When rhombohedral AsHTe<sub>3</sub> (space group R-3) (at p = 2 GPa) is calculated with PBE+D3(BJ), the change in volume is -3.285 %.
We ran rVV10 on rhombohedral C<sub>2</sub>GePb<sub>2</sub> (space group R3m) (at p = 6 GPa) and found that its change in volume is -10.16 %.
We ran GGA-PBEsol on trigonal MoN<sub>2</sub>W (space group P3m1) (at p = 4 GPa) and found that its change in volume is -0.996 %.
We ran GGA-PBE on tetragonal Hf<sub>2</sub>N<sub>5</sub>NbZr<sub>2</sub> (space group I4/mmm) (at p = 5 GPa) and found that its change in volume is -1.797 %.
We ran r²SCAN on tetragonal GeS<sub>2</sub>Sn<sub>4</sub>Te<sub>3</sub> (space group I4mm) (at p = 1.5 GPa) and found that its change in volume is -3.800 %.
We ran PBE+D3(BJ) on Sn2GeSe6 (space group P-31m) (at 4.5 GPa) and found that its change in volume is -10.57 %.
When tetragonal CdFeMnPb (space group P4mm) (at p = 1.5 GPa) is calculated with GGA-PBEsol, the change in volume is -1.732 %.
We ran GGA-PBE on rhombohedral N<sub>5</sub>Nb<sub>4</sub>Ta (space group R-3m) (at p = 6 GPa) and found that its change in volume is -1.829 %.
When Pb5S4Se (space group I4/mmm) (at 1.5 GPa) is calculated with DFT-LDA, the change in volume is -2.339 %.
When rhombohedral HfO<sub>6</sub>Pb<sub>2</sub>Zr (space group R3m) (at p = 1.5 GPa) is calculated with GGA-PBE, the change in volume is -1.175 %.
When trigonal AlIn<sub>4</sub>N<sub>6</sub>Sc (space group P3m1) (at p = 10 GPa) is calculated with GGA-PBEsol, the change in volume is -5.827 %.
We ran GGA-PBE on tetragonal Cr<sub>2</sub>FH (space group P-4m2) (at p = 1.5 GPa) (remark: not the ground state) and found that its change in volume is -2.242 %.
We ran r²SCAN on trigonal Ge<sub>2</sub>Si<sub>7</sub>Sn<sub>7</sub> (space group P3m1) (at p = 2 GPa) and found that its change in volume is -3.036 %.
We ran DFT-LDA on hexagonal GaTi<sub>2</sub> (space group P6<sub>3</sub>/mmc) (at p = 7.5 GPa) and found that its change in volume is -4.719 %.
When Sc3InAl2N6 (space group P3m1) (at 4 GPa) is calculated with GGA-PBEsol, the change in volume is -1.750 %.
We ran GGA-PBE on MnNbP2 (space group P-3m1) (at 1.5 GPa) and found that its change in volume is -1.011 %.